Compound & Case & Method & Remark & TS bond length of the Mo–Cl bond that is cleaved [Å] & Lower bound on the size of the imaginary frequency along the reaction coordinate at the TS [cm⁻¹] \\
\hline
clean Pt(111) & reaction MoCl5 → MoCl4* + Cl* (dissociative adsorption), periodic surface cell, 1.07 nm² & r2SCAN+rVV10 & its electronic state is in doubt & 3.59 & 48 \\